Calculated properties

| formula | symmetry | system | functional | remark | result |
|---|---|---|---|---|---|
| CdTe | F-43m, No. 216 | intrinsic-type stacking fault on the (111) plane, n = 10×10²⁰ cm⁻³ | r2SCAN meta-GGA | not checked against measurements | planar fault energy 19.4 mJ/m² |
| gaseous GaH2(PH3) | - | name: dihydrido(phosphine)gallium | ωB97X-D3(BJ) | - | Ga partial atomic charge (Hirshfeld) 0.05 e; Hirshfeld atomic charge of each terminal H bound to the Ga centre -0.14 e; Hirshfeld charge on PH3 0.22 e; Hirshfeld spin on Ga 0.72; unpaired spin population on each terminal H of the central Ga from Hirshfeld analysis 0.06; Hirshfeld spin on the phosphine ligand 0.16 |
| O-covered Mo(110) (0.50 ML, threefold sites, 2×1) | - | C atom (bonded to 3 H and Ga, and to Mo of the surface) of intact adsorbed GaMe3, 0.89 nm⁻² coverage | r2SCAN ΔSCF on r2SCAN+rVV10 geometries | not checked against measurements; at best metastable, as a reacted form is lower | ΔEB(C 1s) relative to gas-phase TMGa (C bound to 3 H and Ga), with Φ of the adsorbate-free surface added to the adsorbate's EB -1.15 eV; initial-state part of the C 1s shift (relative to C bonded to 3 H and Ga in gaseous GaMe3, after adding the adsorbate-free surface's work function) 1.72 eV; final-state (screening) part of the C 1s shift (relative to C bonded to 3 H and Ga in gaseous GaMe3, after adding the adsorbate-free surface's work function) -2.87 eV |
| a-La2O3/a-SiO2 stack | - | O atom (bonded to 2 Si at 1.64 to 1.66 Å and 1 La at 2.78 Å; 0.5 Å into the amorphous SiO2 from the interface) in a stack | PBEsol ΔSCF on HSE06 geometries | atoms' shifts narrowly missed their lab check; one small model of the interface; includes this model's interface dipole | O 1s BE shift (reference: mean peak position inside the amorphous La2O3 film) 3.39 eV; initial-state contribution to the O 1s core-level shift relative to the mean line inside the amorphous La2O3 1.75 eV; final-state contribution to the O 1s core-level shift relative to the mean line inside the amorphous La2O3 1.64 eV |
| OH-covered a-SiO2 with 4.1 OH nm⁻² | - | reaction O-Si(nPr)(OMe)2* + H2O → O-Si(nPr)(OH)(OMe)* + MeOH (co-reactant's ligand exchange; following O-H* + Si(nPr)(OMe)3 → O-Si(nPr)(OMe)2* + MeOH; the grafted Si is bonded to one O of the surface), cell cross-section 1.45 nm² parallel to the surface | ωB97M-V//r2SCAN+rVV10 with a CCSD(T) cluster correction | r2SCAN+rVV10 missed its lab check on barriers; one patch of a glass that a learned potential made | surface reaction barrier from the adsorbed reactant, E_act 1.12 eV; transition-state energy relative to the separated reactants 0.79 eV; ΔE‡_rev (adsorbed products) 0.93 eV; overall energy barrier including desorption (largest rise from any state to a later one) 1.12 eV |
| cleavage of the Ga–O bond by H3PO4 in water for the GaF2(H2O)-OGa(OH)2(H2O) cluster model of Ga2O3 | - | extra explicit waters: 3, etchant: 1 M, path: new group binds to the metal first | PBE0-D3(BJ)/SMD//B3LYP-D4 | this method missed its lab check; the change with temperature is unreliable; the metal has fewer neighbors than in many solids, so may react far more easily than its film; the metal may hold too few waters; ωB97M-V's barriers on metals are below measured ones; forms with a further bridge, which can be much lower, were left out | log10(k_Eyring/s⁻¹) per bond at 80 °C with 1 mol/L etchant 7.3; log10(k_Eyring/s⁻¹) per bond at 160 °C with 1 mol/L etchant 8.2 |
| nitrogen substituting for oxygen in amorphous gallium zinc oxide with Ga:Zn = 1:5 | - | original O-site coordination: 1 Ga + 2 Zn at 1.81, 1.86 and 1.92 Å, respectively | HISS | a learned potential made the glass; not checked against measurements, and a related check on crystals missed; a single hole may be bound too weakly; one site in one model | Ec − ε(0/−) 0.68 eV; acceptor ionization energy (0/−) 2.73 eV |
| InAl7N8 | Cm | Fe on Al's site, an ordered alloy, on the 2a site with 4 N neighbours at a mean 1.91 Å | DD-RSH-CAM | this method missed its lab check on levels | ZPL position for hole capture by a center of charge -1 3.74 eV; Franck–Condon relaxation energy on hole trapping by the -1 charge state 0.79 eV; avg. phonon energy (h⁺ capture at q = -1) 81 meV; lower-bound estimate of the Huang–Rhys parameter S for hole trapping in charge state -1 9.8; classical barrier for nonradiative hole capture in charge state -1 2.76 eV; Eem (radiative h⁺ capture, initial charge -1) 2.95 eV |
| loss of H⁻ from gaseous IrO2H⁻ to give IrO2 | - | - | ωB97M-V//ωB97X-D3(BJ) | not checked against measurements | fragmentation energy at 0 K 4.66 eV |
| a-HfO2/a-Al2O3 interface with a nearby oxygen vacancy | - | mixed Al/Hf coordination (3 Al, 1 Hf), 1.9 Å inside a-Al2O3 from interface 2 | r2SCAN meta-GGA | one site in one model; shallow levels aren't counted; a nearby site is lower; a lower state of another sort isn't counted; a lower structure may be missing | thermodynamically stable charge state with EF at the valence band maximum of amorphous HfO2 2 e; stable charge state with the Fermi level at the conduction band minimum of a-HfO2 0.00 e |
| clean (110) surface of NiAl | - | F atom (bonded to Mo, and to Al of the surface; F-Mo 2.08 Å, F-surface Al 1.82 Å; one of 2 alike) of intact adsorbed MoF6, 1.08 nm⁻² coverage | PBEsol ΔSCF on r2SCAN+rVV10 geometries | not checked against measurements; partly dissociated, with a bond stretched by over 18% | F 1s CLS vs. Mo-bonded F in gas-phase MoF6 (WF of the adsorbate-free surface added) -3.30 eV |
| gaseous GeMe3(OtBu) | - | name: (tert-butoxy)trimethylgermane | binary-encounter-Bethe (BEB) theory on Hartree-Fock orbitals with an ωB97M-V threshold | not checked against measurements | rate coefficient for ionization by electron impact (Maxwell–Boltzmann distribution, k_BT_e = 2 eV) 3.9e-16 m³/s; rate coefficient for ionization by electron impact (Maxwell–Boltzmann distribution, k_BT_e = 3 eV) 3.5e-15 m³/s; rate coefficient for ionization by electron impact (Maxwell–Boltzmann distribution, k_BT_e = 5 eV) 2.6e-14 m³/s; rate coefficient for ionization by electron impact (Maxwell–Boltzmann distribution, k_BT_e = 10 eV) 1.5e-13 m³/s |